ordered Hf0.5Ti2.5In2 [P4/mmm] was studied in r²SCAN, where its volume per atom equals 19.4 Å³/atom.